DFT results

r2SCAN+rVV10 gives Cs3LiMg2Cl8 (P-3m1) a valence-band separation Ev1 − Ev2 of 0.00 eV.
r2SCAN+rVV10 predicts that La₂AgGaSe₅ (Cmc2₁) has a valence-band separation Ev1 − Ev2 of 0.00 eV.
r2SCAN+rVV10 gives C₄H₁₇B₁₁ (P2₁/m) a valence-band separation Ev1 − Ev2 of 0.14 eV.
r2SCAN predicts that TaO(AsO₄) (Pnma) has a valence-band separation Ev1 − Ev2 of 0.00 eV.
r2SCAN+rVV10 predicts that C₁₀H₁₂S₄ (P1̄) has a valence-band separation Ev1 − Ev2 of 1.03 eV.
r2SCAN+rVV10 gives C₅H₇N₁₁O₆ (P1̄) a valence-band separation Ev1 − Ev2 of 0.04 eV.
r2SCAN+rVV10 predicts that tricalcium diphosphide (Ia3̄) has a valence-band separation Ev1 − Ev2 of 0.00 eV.
r2SCAN gives Ac₂TeSF₂ (P3̄m1) a valence-band separation Ev1 − Ev2 of 0.00 eV.
r2SCAN+rVV10 predicts that Rb₂LiAs (Cmcm) has a valence-band separation Ev1 − Ev2 of 0.00 eV.
r2SCAN+rVV10 predicts that Sb₂Si₃O₉ (P6₃/m) has a valence-band separation Ev1 − Ev2 of 0.52 eV.
r2SCAN gives BaSr2PbO5 (Immm) a valence-band separation Ev1 − Ev2 of 0.18 eV.
r2SCAN predicts that strontium hydroxide bromide (C2/m) has a valence-band separation Ev1 − Ev2 of 0.09 eV.
r2SCAN gives CsXeF7 (P213) a valence-band separation Ev1 − Ev2 of 0.00 eV.
r2SCAN gives K2Zn3O4 (C2/c) a valence-band separation Ev1 − Ev2 of 0.00 eV.
r2SCAN gives AlSnSbO6 (P-31c) a valence-band separation Ev1 − Ev2 of 0.00 eV.
r2SCAN+rVV10 gives NaInP₂S₆ (Fdd2) a valence-band separation Ev1 − Ev2 of 0.00 eV.